Within DFT (PBEsol), MgZnTe2 in P-4m2, no. 115 is found to have a ΔHf of -0.6 eV atom⁻¹.
Within PBE+rVV10L, Sr2RuNbO6 in P4/mmm (remark: doubtful: it includes the strain energy of another functional's geometry) is found to have a ΔHf of -2.4 eV atom⁻¹.